GGA-PBEsol gives Cd at the Zn position (CdZn) (site 2 of 2) in magnesium tin zinc oxide MgSnZn2O4 (space group Cm) (1 in 8) a substitution energy of 0.59 eV. r²SCAN predicts that Cs4HF2Br (space group Pmmm) (remark: doubtful) has a hole mass (harmonic mean over directions) of 1.444 m_e. r²SCAN predicts that the (010) surface of Sr2Cu2HfSe5 (space group C2/m) (4.0 Å film) has a computed smallest direct gap of 2.238 eV. r²SCAN predicts that the (100) surface of ErOs2Si2 (space group I4/mmm) (4.1 Å film) (remark: doubtful: the cell isn't fully relaxed) has a density of states within about 0.2 eV of the Fermi level of 1.016 states/eV per atom, a spin polarisation near the Fermi level of -29.00 % and a largest spin moment on one atom of 2.783 μB. DFT-LDA predicts that a film, in (001) orientation, of manganese silicide MnSi2 (about 15 Å thick, with Sn for the outermost Si) has a magnetic moment of 0.09 μB/atom. r²SCAN gives a neutral Ga antisite on the As site (GaAs) (site 5 of 6) in indium gallium aluminum arsenide InGaAl4As6 (space group Pm) (24-atom cell) a computed gap between filled and empty levels of 0.000 eV. r²SCAN predicts that the (11-20) surface of Ti2Mo3 (space group R-3m) (13.2 Å film) has a computed band gap of 0.00 eV. GGA-PBEsol predicts that the manganese carbide Mn23C6 (space group Fm-3m) (remark: doubtful) has a density of states within about 0.4 eV of the Fermi level of 1.110 states/eV per atom, a spin polarisation near the Fermi level of 7.06 % and a largest spin moment on one atom of 1.815 μB. PET-MAD-S 1.6 (machine-learned potential) gives Sb at the Te position (SbTe) (site 1 of 2) in ordered PbSe0.625Te0.375 (space group C2/m) (1 in 9) a substitution energy of 0.94 eV. r²SCAN predicts that Eu at the Ga position (EuGa) (site 3 of 5) in Ga5N3P2 (space group R3m) (1 in 15) has a net spin moment of the cell of 6.441 μB and a largest spin moment on one atom of 6.400 μB. HSE predicts that Pt at the Ni position (PtNi) in intermetallic NiAgAl2 (space group P4/mmm) (1 in 8) has a density of states within about 0.4 eV of the Fermi level of 0.202 states/eV per atom. GGA-PBEsol gives a sheet of MgPSe3 an electron affinity of 3.92 eV. DFT-LDA gives the (11-20) facet of manganese mercury telluride MnHgTe2 (space group R-3m) (7.6 Å film) a density of states within about 0.2 eV of the Fermi level of 0.500 states/eV per atom, a spin polarisation near the Fermi level of 2.66 % and a largest spin moment on one atom of 3.924 μB. HSE06+D3(BJ) gives Ta6GeSe11 (space group P-62m) (close pair) (remark: doubtful: it includes the strain energy of another functional's geometry) an interaction energy of the pair (negative for attraction) of -0.683 eV. HSE predicts that alpha-V2Cu3O8 has a magnetic moment of 0.23 μB/atom. vdW-DF2 predicts that the barium indium gallium oxide Ba2InGaO5 (space group Ima2) has a computed widest gap near the Fermi level of 1.615 eV and a computed gap between filled and empty levels of 1.615 eV. MACE-MPA-0 (machine-learned potential) predicts that a neutral missing Si atom (VSi) in Sn2HfSiO8 (space group I-4m2) (48-atom cell, from the pure elements) has a formation energy of 12.99 eV. r2SCAN+D3(BJ)-ATM gives a 2D sheet of 2H-VSe2 (2 layers) an electron affinity of 5.28 eV. SOGGA gives a neutral missing Fe atom (VFe) (next to 8 Co) in intermetallic Fe5Co4Ni (space group P4/m) (30-atom cell, from the pure elements) (remark: doubtful: it includes the strain energy of another functional's geometry) a formation energy of 1.96 eV. HSE gives O substituting for F in Tl2GeF6 (space group Fm-3m) (1 in 24) (remark: doubtful: it includes the strain energy of another functional's geometry) a substitution energy of 4.00 eV. r2SCAN+SOC predicts that In at the Zn position (InZn) in zinc iridium telluride ZnIr2Te4 (space group I41/amd) (1 in 4) has a computed widest gap near the Fermi level of 0.210 eV and a computed gap between filled and empty levels of 0.000 eV. GGA-PBEsol predicts that Ge at the Sb position (GeSb) in ordered AlP0.5Sb0.5 (space group I-42d) (1 in 10) has a substitution energy of 1.07 eV. r²SCAN gives Ag at the Au position (AgAu) in delta-SnAu (6.25% Ag) a lattice constant a of 4.359 Å, a lattice constant c of 5.593 Å, a mean distance from the doped site to its 8 nearest neighbours of 2.869 Å and a change in volume per atom of 0.022 %. GGA-PBEsol predicts that the (110) facet of titanium hafnium niobium carbide TiHfNbC3 (space group I4mm) (8.9 Å film) has a work function of 3.95 eV.